Simulation summary

| Compound | Space group | Case | Functional | Theoretical widest gap near the Fermi level [eV] | Theoretical gap between filled and empty levels [eV] |
|---|---|---|---|---|---|
| cubic C4A3 | I-43m, No. 217 | S_O (3-fold site), 3.85% S-doped | optB88-vdW | 3.458 | 3.458 |